First-principles data

amorphous SiO2 with 1.4 × 10¹⁴ free OH groups/cm², etch step (*O)2SiF2 + HF(g) → (*O)SiF3 + *OH (HF breaking the Si-O back bond, with a neighbouring group of the surface as the proton's relay; once the site has reacted with 1 HF), at the Si that starts bonded to F at 1.58, F at 1.58, O at 1.59 and O at 1.60 Å, whose 1.60 Å bond breaks, 1.45 nm² cell; rev-vdW-DF2//r2SCAN+rVV10 (remark: r2SCAN+rVV10 missed its lab check on barriers; in some methods the barrier is that of a needless saddle; one patch of a glass that a learned potential made; one site of one small amorphous model; other bonds change too; the surface is metastable, as it has a lower form); energy barrier from the adsorbed reactants to the transition state: 1.31 eV; effective barrier (largest energy rise from an earlier to a later state along the pathway): 1.31 eV
otherwise hydrogen-covered, 2×1-reconstructed (001) surface of silicon, reaction C3H7* → H* + C3H6(g) (β-hydride elimination; the group's β H atom goes to the Si atom that bore the alkyl) at the two atoms of one dimer (Si-C3H7 and Si-H), 2.36 nm² cell; HSE06-D3(BJ)//r2SCAN+rVV10 with a CCSD(T) cluster correction (remark: not checked against measurements); activation energy: 3.47 eV; backward activation energy from the adsorbed product complex: 2.16 eV